Relaxed structures from a DFT study of Mg on In's site at the In core of the 90° Shockley partial in InP (F-43m)

They can include metastable forms and reference structures, such as a clean host or a free molecule. Learned potentials proposed many of the starting structures, and made any amorphous part.

The defect in the dipole's cell (In287MgP288, charge +2, net moment 1 μB), relaxed in r2SCAN:
576
Lattice="20.4103 -20.5032 0.021 22.9027 20.5032 -0.0398 0 0 16.707" pbc="T T T"
P 11.417 -10.677 0.017
P 21.136 -7.263 0.004
P 28.303 -7.257 0.003
In 8.959 -6.388 0.007
In 23.545 -6.398 0.002
In 30.702 -6.42 0.025
P 30.78 -3.856 0.01
P 37.698 -3.921 -0.003
P 8.877 -3.82 0.005
P 23.689 -3.837 -0.002
In 18.92 -2.99 -0.003
P 3.621 -0.437 0.009
P 36.884 2.936 -0.013
P 7.975 3.024 -0.009
P 22.053 2.988 -0.012
P 14.952 3.148 -0.003
In 17.369 3.904 0.003
In 24.476 3.865 -0.014
P 17.43 6.445 0.01
P 24.592 6.42 -0.007
P 31.881 6.355 0.035
In 34.306 7.241 -0.012
In 12.669 7.292 -0.011
In 19.829 7.285 -0.002
In 27.015 7.263 -0.003
P 12.654 9.824 -0.005
P 19.841 9.835 0.004
P 27.052 9.826 -0.01
In 15.051 10.649 0.037
In 22.239 10.696 -0.011
In 29.472 10.677 0.002
P 29.446 13.245 -0.021
P 22.19 13.255 -0.019
In 17.398 14.037 -0.004
In 24.595 14.105 -0.026
In 8.346 0.487 0.066
In 31.864 3.776 0.11
P 15.01 13.193 0.091
In 14.633 0.642 0.186
In 33.185 -3.08 0.288
P 33.934 -0.61 0.899
P 36.009 -0.624 1.736
In 11.941 0.638 1.759
In 12.675 -6.348 2.042
P 12.758 -3.766 1.969
P 30.04 -0.493 2.006
In 25.365 0.447 1.989
In 40.872 0.45 2.017
In 6.757 3.922 2.048
In 23.236 17.514 2.038
P 22.879 20.064 2.005
P 17.638 -17.506 2.078
In 20.047 -16.647 2.08
P 19.92 -14.094 2.085
P 27.087 -14.043 2.07
In 15.031 -13.271 2.092
In 22.323 -13.238 2.084
P 15.036 -10.69 2.089
P 22.288 -10.683 2.086
P 29.448 -10.649 2.087
In 31.86 -9.875 2.097
In 10.212 -9.784 2.111
In 17.463 -9.827 2.092
In 24.685 -9.817 2.087
P 17.514 -7.257 2.097
P 24.719 -7.263 2.088
P 31.845 -7.342 2.097
P 10.229 -7.194 2.097
In 19.942 -6.406 2.092
In 27.118 -6.414 2.086
P 27.221 -3.857 2.078
P 5.239 -3.818 2.099
P 20.089 -3.843 2.096
In 36.516 -3.135 2.1
In 15.267 -2.971 2.067
In 22.517 -2.969 2.081
In 29.618 -3.034 2.094
In 7.659 -2.922 2.121
P 15.832 -0.452 2.139
P 22.915 -0.426 2.052
In 4.817 0.443 2.104
In 18.242 0.443 2.094
P 4.408 2.982 2.063
P 18.491 2.991 2.09
P 25.696 2.992 2.061
P 11.43 3.103 2.059
In 35.546 3.716 2.074
In 28.155 3.822 2.07
In 20.896 3.86 2.083
In 13.804 3.983 2.101
P 35.509 6.312 2.063
P 21 6.415 2.088
P 28.237 6.389 2.078
P 13.844 6.505 2.098
In 30.672 7.229 2.127
In 9.059 7.322 2.053
In 16.255 7.284 2.103
In 23.403 7.283 2.084
P 16.25 9.824 2.12
P 23.437 9.842 2.08
P 30.702 9.812 2.09
In 18.643 10.673 2.094
In 25.848 10.696 2.078
P 18.591 13.224 2.093
P 25.817 13.26 2.066
In 20.978 14.092 2.072
In 28.233 14.119 2.071
P 20.849 16.648 2.05
In 34.227 -6.525 2.226
P 7.279 -0.372 2.197
P 33.032 2.883 2.247
P 34.166 -3.989 2.412
In 32.346 0.417 2.648
P 12.396 -0.476 3.993
P 39.58 -0.433 4.035
In 28.814 0.429 4.038
In 37.094 0.429 3.982
In 11.627 -2.944 4.114
P 3.551 -0.448 4.128
P 26.424 -0.435 4.131
In 1.143 0.437 4.125
P 36.857 2.971 4.142
P 7.883 3.11 4.144
In 39.297 3.839 4.12
P 10.257 6.515 4.135
P 24.444 16.648 4.131
In 19.644 17.53 4.125
P 21.234 -17.518 4.17
In 23.627 -16.652 4.172
P 16.281 -14.105 4.174
P 23.509 -14.102 4.175
In 18.7 -13.247 4.172
In 25.896 -13.235 4.175
P 11.422 -10.692 4.189
P 18.678 -10.686 4.175
P 25.853 -10.688 4.177
In 13.837 -9.789 4.175
In 21.091 -9.83 4.175
In 28.244 -9.847 4.177
P 21.137 -7.27 4.177
P 28.245 -7.312 4.18
P 13.865 -7.203 4.163
In 30.659 -6.579 4.191
In 16.312 -6.377 4.185
In 23.543 -6.401 4.175
In 9.027 -6.263 4.187
P 30.638 -4.059 4.168
P 37.709 -3.896 4.2
P 16.428 -3.806 4.198
P 23.678 -3.844 4.17
P 9.059 -3.648 4.186
In 3.941 -2.994 4.17
In 18.898 -2.972 4.182
In 26.084 -2.983 4.164
P 19.316 -0.432 4.223
In 21.762 0.439 4.169
P 29.348 2.947 4.182
P 14.938 2.995 4.152
P 22.075 2.988 4.166
In 17.331 3.854 4.183
In 24.497 3.857 4.154
In 10.254 3.987 4.165
P 31.876 6.346 4.239
P 17.412 6.406 4.189
P 24.61 6.419 4.164
In 34.309 7.224 4.159
In 12.656 7.319 4.186
In 19.811 7.261 4.177
In 27.031 7.276 4.163
P 19.83 9.814 4.178
P 27.077 9.845 4.161
P 12.643 9.85 4.181
In 15.055 10.631 4.216
In 22.226 10.681 4.169
In 29.5 10.718 4.17
P 22.178 13.238 4.16
P 29.508 13.303 4.152
In 17.398 14.052 4.186
In 24.579 14.091 4.151
In 14.761 0.439 4.268
In 8.379 0.595 4.339
In 31.846 3.767 4.33
P 15.029 13.167 4.266
In 32.924 -3.115 4.49
P 32.245 -0.628 5.128
In 10.842 0.604 5.67
P 30.165 -0.626 5.949
P 36.131 -0.497 6.13
In 40.818 0.435 6.131
P 5.202 -3.857 6.247
In 29.578 -3.119 6.241
In 7.606 -2.936 6.245
P 6.985 -0.443 6.239
In 25.33 0.461 6.247
P 4.381 2.985 6.247
P 11.44 3.047 6.19
In 6.743 3.904 6.246
In 13.826 3.885 6.25
In 28.119 3.851 6.243
P 13.838 6.432 6.248
P 35.56 6.399 6.249
In 9.057 7.312 6.23
In 25.844 10.676 6.248
P 25.802 13.237 6.237
In 20.973 14.095 6.244
In 28.215 14.089 6.232
P 20.835 16.654 6.219
In 23.222 17.519 6.215
P 22.85 20.07 6.163
P 17.606 -17.517 6.254
In 20.021 -16.657 6.257
P 19.905 -14.102 6.265
P 27.083 -14.055 6.274
In 15.075 -13.229 6.266
In 22.31 -13.246 6.264
P 15.055 -10.662 6.261
P 22.278 -10.689 6.268
P 29.448 -10.654 6.266
In 31.854 -9.856 6.294
In 10.216 -9.788 6.274
In 17.48 -9.817 6.264
In 24.675 -9.825 6.266
P 17.527 -7.255 6.262
P 24.705 -7.272 6.268
P 31.845 -7.32 6.302
P 10.233 -7.199 6.268
In 19.952 -6.404 6.265
In 27.105 -6.441 6.273
In 12.671 -6.326 6.272
P 27.184 -3.889 6.266
P 20.096 -3.845 6.263
P 12.742 -3.737 6.288
In 22.521 -2.974 6.262
In 36.51 -3.044 6.273
In 15.247 -2.929 6.311
P 22.912 -0.431 6.267
In 4.62 0.432 6.251
In 18.133 0.437 6.329
P 18.49 2.98 6.267
P 25.675 3.003 6.255
In 20.896 3.847 6.256
In 35.642 3.839 6.273
P 21 6.405 6.262
P 28.226 6.41 6.26
In 16.235 7.263 6.279
In 23.404 7.269 6.252
In 30.66 7.255 6.303
P 16.243 9.807 6.301
P 23.433 9.828 6.254
P 30.699 9.829 6.264
In 18.638 10.656 6.267
P 18.594 13.206 6.265
In 34.238 -6.517 6.369
P 33.22 2.94 6.428
P 34.192 -3.975 6.485
P 15.68 -0.393 6.459
In 33.847 0.465 6.817
P 10.542 -0.457 8.008
In 29.114 0.438 8.191
In 37.369 0.403 8.166
P 21.223 -17.52 8.349
In 23.613 -16.649 8.349
In 25.895 -13.198 8.35
P 13.89 -7.233 8.341
P 8.854 -3.837 8.337
In 3.955 -3.004 8.338
In 26.094 -2.955 8.347
In 11.269 -2.924 8.268
P 26.621 -0.427 8.261
P 39.761 -0.45 8.274
In 1.085 0.429 8.327
In 8.173 0.429 8.287
In 21.738 0.442 8.35
P 36.883 2.935 8.342
P 7.943 2.992 8.301
P 29.383 2.977 8.31
P 15.009 3.102 8.344
In 10.289 3.94 8.264
In 24.48 3.864 8.345
In 39.297 3.85 8.32
P 24.593 6.418 8.348
P 10.255 6.473 8.302
In 34.307 7.239 8.341
In 12.659 7.277 8.33
P 12.649 9.812 8.342
P 27.05 9.82 8.343
In 22.236 10.692 8.342
P 22.18 13.249 8.334
P 29.438 13.232 8.328
In 17.395 14.034 8.349
In 24.583 14.094 8.324
P 24.449 16.652 8.304
In 19.643 17.497 8.317
P 16.284 -14.095 8.359
P 23.514 -14.094 8.355
In 18.702 -13.239 8.358
P 11.418 -10.68 8.369
P 18.676 -10.677 8.358
P 25.875 -10.652 8.356
In 13.841 -9.808 8.355
In 21.089 -9.822 8.357
In 28.276 -9.809 8.358
P 21.135 -7.261 8.359
P 28.302 -7.257 8.361
In 8.949 -6.398 8.354
In 16.332 -6.403 8.358
In 23.544 -6.396 8.357
In 30.701 -6.419 8.379
P 30.781 -3.855 8.364
P 37.697 -3.923 8.351
P 16.475 -3.845 8.361
P 23.687 -3.834 8.353
In 18.921 -2.989 8.361
P 3.507 -0.463 8.353
P 19.325 -0.45 8.386
P 22.06 2.988 8.353
In 17.383 3.91 8.355
P 17.44 6.45 8.363
P 31.881 6.354 8.388
In 19.833 7.288 8.351
In 27.015 7.259 8.351
P 19.84 9.836 8.357
In 15.045 10.643 8.388
In 29.47 10.667 8.355
P 15.008 13.189 8.443
In 31.864 3.775 8.463
In 33.186 -3.08 8.642
In 14.53 0.595 8.556
P 33.936 -0.61 9.253
In 12.014 0.628 9.758
P 36.01 -0.626 10.092
P 12.732 -3.707 10.306
P 11.448 3.072 10.329
P 17.634 -17.508 10.439
In 20.042 -16.647 10.443
P 19.917 -14.095 10.444
P 27.093 -14.063 10.426
In 15.03 -13.272 10.448
In 22.319 -13.237 10.443
P 15.037 -10.692 10.447
P 22.287 -10.683 10.443
P 29.451 -10.677 10.439
In 31.858 -9.882 10.444
In 17.463 -9.829 10.449
In 24.684 -9.817 10.445
P 24.719 -7.263 10.443
P 31.844 -7.348 10.448
P 10.233 -7.196 10.44
In 27.118 -6.414 10.443
In 12.665 -6.297 10.393
P 27.222 -3.858 10.432
P 5.205 -3.847 10.441
In 22.516 -2.969 10.44
In 29.619 -3.034 10.448
In 15.26 -2.94 10.421
P 7.145 -0.469 10.428
P 30.041 -0.494 10.358
P 22.927 -0.428 10.423
In 4.688 0.431 10.412
In 25.372 0.448 10.35
In 40.863 0.448 10.39
P 4.407 2.981 10.413
P 18.485 2.982 10.449
P 25.698 2.993 10.421
In 35.546 3.715 10.429
In 28.156 3.822 10.426
In 6.765 3.903 10.353
In 20.885 3.853 10.444
In 13.808 3.978 10.392
P 35.508 6.312 10.418
P 20.996 6.409 10.441
P 28.237 6.389 10.434
P 13.844 6.503 10.436
In 9.075 7.287 10.396
In 16.252 7.284 10.449
In 23.399 7.276 10.438
P 23.43 9.834 10.434
P 30.704 9.811 10.444
In 18.641 10.673 10.448
In 25.841 10.684 10.43
P 18.589 13.223 10.447
P 25.802 13.246 10.417
In 20.975 14.09 10.427
In 28.217 14.093 10.418
P 20.844 16.646 10.407
In 23.231 17.511 10.395
P 22.869 20.061 10.398
In 10.215 -9.784 10.46
P 17.516 -7.261 10.457
In 19.942 -6.408 10.45
P 20.091 -3.847 10.458
In 36.516 -3.138 10.454
In 7.637 -3.019 10.464
P 15.806 -0.437 10.526
In 18.202 0.432 10.49
In 30.673 7.229 10.482
P 16.248 9.824 10.471
In 34.226 -6.529 10.578
P 33.032 2.883 10.601
P 34.166 -3.993 10.765
In 32.347 0.417 11
P 11.938 -0.302 12.218
In 37.09 0.428 12.34
In 11.603 -2.835 12.441
P 39.575 -0.436 12.404
In 28.82 0.429 12.393
P 21.249 -17.52 12.528
In 23.641 -16.653 12.529
P 16.279 -14.106 12.53
P 23.514 -14.104 12.531
In 18.698 -13.248 12.53
In 25.903 -13.242 12.526
P 11.42 -10.689 12.542
P 18.678 -10.688 12.531
P 25.858 -10.696 12.53
In 28.252 -9.861 12.527
In 13.831 -9.777 12.523
In 21.09 -9.831 12.531
P 21.139 -7.273 12.532
P 28.248 -7.323 12.531
P 13.859 -7.188 12.504
In 30.66 -6.583 12.543
In 16.309 -6.373 12.539
In 23.543 -6.403 12.529
In 9.025 -6.292 12.53
P 30.638 -4.062 12.52
P 23.681 -3.847 12.525
P 9.062 -3.683 12.515
In 3.95 -3.004 12.526
In 18.887 -2.975 12.538
In 26.086 -2.983 12.518
P 3.594 -0.449 12.532
P 26.432 -0.437 12.488
In 1.165 0.435 12.508
In 14.475 0.429 12.515
In 21.762 0.437 12.535
In 7.914 0.664 12.5
P 29.351 2.947 12.537
P 14.88 2.987 12.486
P 22.068 2.986 12.526
P 36.856 2.97 12.498
P 7.953 3.146 12.49
In 17.285 3.837 12.519
In 39.295 3.838 12.479
In 10.386 3.92 12.464
In 24.491 3.856 12.512
P 17.4 6.394 12.536
P 24.606 6.417 12.519
P 10.266 6.461 12.483
In 34.308 7.226 12.512
In 12.653 7.314 12.521
In 19.8 7.253 12.526
In 27.028 7.273 12.518
P 12.64 9.846 12.53
P 19.828 9.809 12.531
P 27.073 9.842 12.515
In 22.224 10.678 12.522
In 29.496 10.712 12.523
P 22.178 13.237 12.514
P 29.501 13.295 12.502
In 17.397 14.051 12.541
In 24.58 14.09 12.505
P 24.449 16.649 12.487
In 19.644 17.528 12.483
P 37.708 -3.898 12.556
P 16.417 -3.806 12.55
P 19.32 -0.439 12.593
P 31.877 6.347 12.594
In 15.053 10.628 12.566
P 15.028 13.164 12.62
In 31.847 3.768 12.684
In 32.924 -3.118 12.843
P 32.246 -0.63 13.481
P 30.167 -0.628 14.303
Mg 11.452 0.647 14.447
P 36.124 -0.499 14.484
In 40.831 0.436 14.492
P 22.87 20.071 14.536
P 17.615 -17.516 14.608
In 20.031 -16.659 14.612
P 19.908 -14.103 14.619
P 27.104 -14.059 14.622
In 15.072 -13.227 14.618
In 22.312 -13.247 14.62
P 15.053 -10.659 14.607
P 22.28 -10.691 14.621
P 29.456 -10.67 14.616
In 31.857 -9.859 14.647
In 10.216 -9.787 14.63
In 17.478 -9.818 14.617
In 24.676 -9.826 14.615
P 17.527 -7.257 14.612
P 24.707 -7.274 14.619
P 10.23 -7.197 14.622
In 19.952 -6.408 14.618
In 27.107 -6.444 14.622
In 12.663 -6.308 14.607
P 20.097 -3.851 14.613
P 27.186 -3.892 14.618
P 5.23 -3.836 14.606
P 12.713 -3.714 14.61
In 29.58 -3.121 14.594
In 7.662 -2.996 14.58
In 22.522 -2.978 14.614
In 36.509 -3.045 14.627
P 7.235 -0.432 14.645
P 22.925 -0.438 14.619
In 4.751 0.435 14.621
In 18.055 0.439 14.638
In 25.338 0.461 14.602
P 4.428 2.982 14.595
P 18.452 2.978 14.612
P 25.677 3.003 14.609
P 11.446 3.091 14.591
In 20.871 3.844 14.606
In 35.64 3.841 14.628
In 6.784 3.906 14.634
In 13.811 3.946 14.572
In 28.121 3.852 14.597
P 20.99 6.403 14.614
P 28.226 6.411 14.614
P 35.558 6.401 14.603
P 13.846 6.478 14.602
In 9.085 7.293 14.579
In 16.248 7.279 14.625
In 23.398 7.269 14.605
P 23.434 9.83 14.608
P 30.698 9.831 14.619
In 18.644 10.663 14.619
In 25.846 10.683 14.602
P 18.599 13.211 14.619
P 25.812 13.248 14.591
In 20.979 14.099 14.599
In 28.228 14.099 14.587
P 20.845 16.658 14.574
In 23.233 17.521 14.573
P 31.845 -7.323 14.655
In 34.238 -6.518 14.723
In 15.217 -2.933 14.654
P 15.546 -0.371 14.713
In 30.659 7.256 14.658
P 16.249 9.82 14.654
P 34.191 -3.977 14.839
P 33.219 2.941 14.782
In 33.843 0.466 15.172
In 29.117 0.437 16.545
In 37.365 0.405 16.515
P 10.752 -0.458 16.557
P 39.755 -0.451 16.621
P 26.625 -0.429 16.616
P 21.246 -17.52 16.696
In 23.637 -16.654 16.704
P 16.283 -14.093 16.709
P 23.523 -14.099 16.702
In 18.702 -13.238 16.71
In 25.901 -13.194 16.698
P 18.676 -10.677 16.71
P 25.878 -10.649 16.702
In 13.841 -9.808 16.701
In 21.09 -9.823 16.709
In 28.279 -9.808 16.701
P 13.888 -7.233 16.674
In 16.329 -6.402 16.702
P 16.469 -3.84 16.696
In 3.985 -2.989 16.707
In 11.311 -2.971 16.665
In 26.095 -2.957 16.698
P 19.301 -0.447 16.681
In 1.163 0.432 16.671
In 21.726 0.442 16.679
P 29.385 2.977 16.663
In 39.299 3.852 16.67
In 10.319 3.978 16.66
P 10.264 6.502 16.683
P 24.474 16.666 16.659
In 19.645 17.497 16.669
